{"formula": "GeSi7C2", "sg": "Imm2", "case": "at 3 GPa", "xc": "DFT-PBEsol", "cell volume per atom [Å³ per atom]": 14.0}
{"formula": "orthorhombic EuZn", "sg": "Pnma, #62", "xc": "DFT-PBEsol", "ρ_calc [g/cm3]": 7.016, "mean nearest-neighbor separation [Å]": 2.860, "cell length a [Å]": 7.773, "unit-cell parameter b [Å]": 4.530, "lattice parameter c [Å]": 5.844, "average distance from the Zn site to its 9 nearest neighbors [Å]": 3.050}
{"formula": "triclinic C₂H₇N₃O₂", "sg": "P1̄, #2", "xc": "rev-vdW-DF2", "remark": "doubtful", "hole eff. mass (directional harmonic avg.) [m_e]": 3.650}
{"formula": "trigonal ordered Ta₀.₅Nb₀.₅Co₂", "sg": "P3̄m1, #164", "case": "ordering with P3̄m1 symmetry, 62% of pairs unlike", "xc": "MACE-MPA-0 (machine-learned potential)", "Hill shear modulus [GPa]": 67.54, "E_Hill [GPa]": 183.5, "max. Γ phonon freq. (computed cell) [cm⁻¹]": 307.9, "relative energy vs. P63mc ordering [meV/atom]": 2.014, "ν_VRH": 0.358, "polycrystalline P-wave velocity [km/s]": 5.274}